Simulation summary

- Zr9CoNi6Tl14 (#225): PBE ΔEf -0.07 eV atom⁻¹
- SnNbS4 (#156): PBE+D3(BJ) ΔEf -0.78 eV atom⁻¹
- Ti5CoAl10 (P4mm): PBEsol ΔEf -0.42 eV atom⁻¹
- TaWCo (#156): PET-OMat-S (machine-learned potential) ΔEf 0.28 eV atom⁻¹
- Cd3Se4 (#12): PBEsol ΔEf -0.38 eV atom⁻¹
- ZrW3Si4 (#25): LAK (remark: doubtful: it includes the strain energy of another functional's geometry) ΔEf 0.04 eV atom⁻¹
- TiSiC2 (#186): SevenNet-l3i5 (machine-learned potential) ΔEf -0.13 eV atom⁻¹
- TaSiC2 (#156): PW91 (remark: doubtful: it includes the strain energy of another functional's geometry) ΔEf -0.05 eV atom⁻¹